Computed values

Calculations on AgSeCl5 in C2/c with r2SCAN+rVV10 yield an electron effective mass at 25° from c* of 2.3 m0, an effective mass of electrons in the [10−1] direction of 3.8 m0 and an electron effective mass along [010] of 18 m0.

Calculations on PbYAgS3 (lead yttrium silver sulfide) in C2/m, No. 12 with r2SCAN yield an effective mass of electrons at an angle of 5° to the crystallographic a axis of 0.24 m0, an electron effective mass along [010] of 0.33 m0 and an electron effective mass at 5° from c* of 0.54 m0.

With r2SCAN, we obtain for Fe3Se4 (iron selenide) in I4_1, No. 80 an effective mass of electrons in the (001) plane of 2.8 m0 and a m_e*[001] of 4.5 m0.

With r2SCAN+U+rVV10, we obtain for CsRbV2Cl8 (cesium rubidium vanadium chloride) in R-3, No. 148 an effective mass of electrons in the (001) plane of 19 m0 and a m_e*[001] of 16 m0.